First-principles data

* FeIr8 in I4/mmm, +1% biaxial strain in the (001) plane: r2SCAN net moment 0.22 μB/atom